First-principles data

| formula | case | theory | remark | mean ΔE$_{rxn}$ from zero up to this coverage [eV] |
|---|---|---|---|---|
| initially bare Si0.5Ge0.5(100), with buckled dimers (p(2×2)), after adsorbing 1.6 Br per nm² | reaction Br(g) → Br(surface), 1.23 nm² cell | rev-vdW-DF2//r2SCAN+rVV10 | r2SCAN+rVV10 missed its lab check on metals; one random arrangement of the alloy | -3.23 |